| Formula | Space group | Theory | Remark | E − E(I212121 ordering) [meV/atom] |
|---|---|---|---|---|
| tetragonal SnSi3Ge4 | P-4m2, tetragonal | PET-MAD-S 1.6 (machine-learned potential) | - | 3.860 |
| monoclinic GeSSe | Cc, monoclinic | DFT (r2SCAN) | doubtful: it includes the strain energy of another functional's geometry | 1.033 |